Simulation summary

[DFT (PBEsol)] aluminium sulfide (Al2S3) [I4_1md], neutral aluminum antisite on the sulfur site (AlS) (2-fold site), 40-atom cell: computed widest DOS gap near the Fermi level E_F = 0.762 eV, computed energy gap between occupied and unoccupied states = 0.762 eV [expt.: undoped Al2S3 (wurtzite): band gap = 4.1 eV (298 K)]
[r²SCAN+D4] Sb4SeTe5 [R3m]: computed widest DOS gap near the Fermi level E_F = 0.286 eV, computed energy gap between occupied and unoccupied states = 0.286 eV
[HSE06@PBE] AlBN2 [P3m1], germanium atom occupying a boron lattice site (GeB), 1 in 9: computed widest DOS gap near the Fermi level E_F = 2.379 eV, computed energy gap between occupied and unoccupied states = 1.109 eV, total magnetization of the cell = 0.990 Bohr magnetons, highest spin magnetic moment among all atomic sites = 0.132 Bohr magnetons
[DFT-LDA] galena (lead(II) sulfide) [Fm-3m]: computed widest DOS gap near the Fermi level E_F = 0.282 eV, computed energy gap between occupied and unoccupied states = 0.282 eV [expt.: band gap = 0.42 eV (300 K)]
[HSE06 hybrid DFT] W3MoSe3Te5 [Cm], Cr substituting for W (site 2 of 3), 1 in 6: computed widest DOS gap near the Fermi level E_F = 1.119 eV, computed energy gap between occupied and unoccupied states = 1.119 eV
[HSE06 hybrid DFT] CdClI, fluorine atom occupying a chlorine lattice site (FCl) in a sheet, 1 in 12: computed widest DOS gap near the Fermi level E_F = 3.840 eV, computed energy gap between occupied and unoccupied states = 3.840 eV
[HSE06 hybrid DFT] ordered Y3Sc0.5Al0.5N4 [P2/m], neutral vacant nitrogen site (VN) (site 1 of 4), 32-atom cell: computed widest DOS gap near the Fermi level E_F = 0.689 eV, computed energy gap between occupied and unoccupied states = 0.000 eV
[HSE06 hybrid DFT] Ge2As2Te5 [P-3m1], platinum atom occupying a tellurium lattice site (PtTe) (next to 3 As), 5% Pt: computed widest DOS gap near the Fermi level E_F = 0.401 eV, computed energy gap between occupied and unoccupied states = 0.401 eV